Computed values

crystal & symmetry & method & net magnetic moment μ [μ_B/atom] \\
\hline
Rb2Os2O9 & C2/m & DFT (r2SCAN) & 0.00 \\
BaSnAs2 & C2/c & DFT (r2SCAN) & 0.00 \\
cesium rubidium calcium fluoride (Cs2RbCa2F7) & I4/mmm & r²SCAN+rVV10 & 0.00 \\
niobium bismuth telluride (Nb6BiTe) & P4mm & DFT (r2SCAN) & 0.00 \\
intermetallic Nb4FeGa & P4/mcc & DFT (r2SCAN) & 0.00 \\
Sn2KI4Cl & Cmcm & DFT (r2SCAN) & 0.00 \\
tantalum chromium carbide (Ta5Cr2C5) & I4/mmm & DFT (r2SCAN) & 0.00 \\
Zn4PS2Br & I-42m & hybrid DFT (HSE06) & 0.00 \\
RaCd30SeS30 & R-3 & r²SCANh & 0.00 \\
Hg3Te2Se & C2 & r²SCANh & 0.00 \\
titanium cobalt antimonide (Ti3Co4Sb3) & Imm2 & DFT (r2SCAN) & 0.30 \\
sodium cadmium aluminum fluoride (NaCdAlF6) & P6_322 & r²SCAN+rVV10 & 0.00 \\